DFT results

HSE06 hybrid DFT run on beta-gallium(III) oxide, V_O–S_O center, in the lowest-energy configuration along its migration path (remark: not checked against measurements) finished: relaxation volume for q = +2, EF at the VBM = 15.6 Å3, Ω_rel for q = +2 with EF at the conduction-band minimum = 30.4 Å3